Calculated properties

Calculations on a surface Mo atom (bonded to 2 O and 10 Mo, and to S of the adsorbate; 1.1 Å below the adsorbate-free surface's top heavy atom) beside reacted H2S (split into SH (on Mo) and H (on Mo)) on Mo(110)-(2×1)-O (θ = 1/2, 3-fold hollow sites) (coverage = 0.89/nm2) with r²SCAN on r²SCAN+rVV10 geometries (remark: other products may be lower) yield a net Bader charge of the molybdenum atom in the ground state of 0.69 e and a net Bader charge of the core-ionized molybdenum atom, core-hole charge included of 0.23 e.